Task: estimate the rev-vdW-DF2 result for H2O2 adsorbate on the unpassivated Ta-terminated θ-TaN(0001) surface (coverage 1.12 per nm², reacted: split into 2 × OH (on Ta), 1 O-O bond opened) (remark: the surface is metastable, as it has a lower form).
Answer: shortest bond from adsorbate O to surface Ta 2.19 Å